Simulation summary

Formula	Symmetry	System	Functional	Remark	Magnetic moment [μB/atom]
Fe	-	(001) film, about 7 Å thick, with Ti for the outermost Fe	RPBE	doubtful	1.10
ilmenite NiTiO3	R-3	(10-11) surface, 8.4 Å film	HSE03	-	0.40
NiClI	R3m	sheet, 2 layers	revPBE	-	0.65
cubic TiFeSb(1 1 0) slab	F-43m	6.2 Å slab	BLYP	-	0.33
L10 NiFe(1 1 0) slab	-	8.9 Å slab	DFT-PBEsol	-	1.69
MnPSe3	-	sheet	DFT-PBEsol	-	0.91
tetragonal Ni2MnGa(1 0 0) slab	I4/mmm	7.6 Å slab	DFT-PBE	-	1.09
ZnNi2O4	Fd-3m	-	DFT-PBE	-	0.29